Simulation summary

DFT (PBEsol) predicts that Ba4CuNiF12 (C2/m) (remark: doubtful) has a largest local spin magnetic moment μ_spin of 1.463 μ_B.
PBEsol+SOC gives trigonal CrLiS2 (P-3m1) (remark: not the ground state) a magnetic moment of 0.75 μB/atom.
DFT (PBEsol) gives cubic PdSc2Zn (Fm-3m) a crystallographic density D_x of 6.120 g/cm3, an avg. NN distance r_NN of 2.846 angstrom, a cell parameter a of 6.573 angstrom and an avg. NN distance at the Pd site (8 neighbors) of 2.846 angstrom.
DFT-LDA predicts that orthorhombic CaCu2Sn2 (Cmcm) has a DOS near E_F (about ±0.2 eV) of 0.344 states/eV per atom.
PET-OMat-S (machine-learned potential) predicts that Heusler AlMn2V (Fm-3m) has a V/N of 12.3 Å3/atom.
mBEEF predicts that orthorhombic B2Mn2Sn (Cmmm) has a DOS near E_F (about ±0.2 eV) of 0.715 states/eV per atom, a spin polarization around the Fermi energy of -47.62 % and a largest local spin magnetic moment μ_spin of 2.276 μ_B.
vdW-DF-cx+U+SOC predicts that L21 Ag2GdIn has a DOS near E_F (about ±0.2 eV) of 0.353 states/eV per atom, a largest local spin magnetic moment μ_spin of 6.884 μ_B and a highest atom-resolved orbital moment m_L in absolute value of 0.001 μ_B.
DFT (PBEsol) gives NbZnGa (P63/mmc) a minimum optical phonon frequency ω_min at the Γ point (imaginary modes negative) of 84.81 cm⁻¹.
DFT (r2SCAN) predicts that monoclinic Ba2GeSe4 (P21/m) (biaxial ε_∥ = +1%, (100) plane) has an effective mass of electrons of 0.43 m_0.
DFT (r2SCAN) predicts that B2 RuTa has a DOS near E_F (about ±0.2 eV) of 1.518 states/eV per atom and a mean magnitude of the group velocity on the Fermi surface of 3.471 10⁵ m/s.
BLYP gives orthorhombic IrMnZr (Imma) (remark: doubtful: it includes the strain energy of another functional's geometry) an E_form of -0.60 eV/atom.
PBEsol+DMFT predicts that tetragonal IrRu2Ti3 (I4/mmm) ((001) biaxial strain, ε_∥ = +2.4%, ε_⊥ = 0) has a largest paramagnetic-state d-shell local moment at long times of 0.128 μ_B, an instantaneous d-shell moment (maximum over sites) of 1.565 μ_B and a ratio of the quasiparticle effective mass to the band mass of 1.152.